Computed values

## a 4-layer stack of WSe2 in AbA BcB AbA BcB stacking, sites lettered from the bottom, anions in capitals, doped by two symmetric gates, carriers at 300 K, atoms held fixed, steps are vacuum above minus below, each extrapolated to the plane midway between the outermost atoms
rev-vdW-DF2 with spin-orbit coupling results
remark: the same calculation in r2SCAN+rVV10 missed its lab check
electrostatic potential step with 3×10¹³ electrons per cm²: -32.0 mV

## pristine free-standing h-BN monolayer with one P atom on its surface, where it lands
r2SCAN+rVV10 results
computed gap between the filled and empty levels at Γ (in a periodic sheet of 72 atoms): 2.71 eV

## gas-phase ion-pair dissociation e⁻ + CF₃CHF → CF₃CF⁺ + H⁻ + e⁻, parent molecule: 1,2,2,2-tetrafluoroethyl radical
CCSD(T)//ωB97X-D3(BJ) results
remark: not checked against measurements
thermochemical threshold energy at 0 K: 13.81 eV

## Ce-doped antipolar orthorhombic Pbca ZrO₂ with 6.25% of the cation sites occupied by Ce, clamped to the polar phase's (111) plane at +3% biaxial strain, in its own lowest orientation, one quasi-random Zr30Ce2O64 cell
r2SCAN+rVV10 results
remark: not checked against measurements
energy relative to the polar Pca21 film: 3.7 meV per formula unit

## complexation equilibrium [Ag(H₂O)₅]⁺ + CH₂N₅⁻ ⇄ [Ag(CH₂N₅)(H₂O)] + 4 H₂O in water, ligand, in any protonation state: 5-aminotetrazolate
ωB97M-V/SMD//B3LYP-D4 with no outer waters results
remark: this method missed its lab check; the method's mean absolute error on like measurements is 8.1 log units; a structure keeps a stray imaginary mode
log10 of the binding constant at 25 °C: 8.5
standard Gibbs energy of reaction at 25 °C: -48.7 kJ/mol

## gas-phase reaction WO2I2 + H2 → WO2HI + HI
r2SCAN-D4//PBE0-D3(BJ) results
remark: not checked against measurements
activation enthalpy at 298 K (one step, from separated reactants): 140.2 kJ/mol

## CH₃NH dissociation into CH₃ and NH on the Al-terminated (110) surface of γ-TiAl
optB88-vdW//rev-vdW-DF2 results
remark: the same calculation in rev-vdW-DF2 missed its lab check
activation barrier from the adsorbed reactant: 1.69 eV

## Cl atom elimination from TaCl₃ upon gas-phase electron capture to leave the TaCl₂⁻ anion
CCSD(T)//ωB97X-D3(BJ) results
remark: not checked against measurements; a ground state's spin is unsure
thermochemical threshold energy at 0 K: 3.17 eV